DFT results

compound, theory, result
atomic B adsorbed on Si-terminated IrSi(011) (axes b < a < c), rev-vdW-DF2, shortest B–Ir bond length between adsorbate and surface 2.04 Å; shortest B–Si bond length between adsorbate and surface 2.14 Å
adsorbed BO on Al/Ir-terminated IrAl(110), rev-vdW-DF2, shortest B–Ir bond length between adsorbate and surface 1.96 Å; shortest B–Al bond length between adsorbate and surface 2.25 Å; shortest O–Al bond length between adsorbate and surface 1.98 Å; d(B–O) in the adsorbate 1.27 Å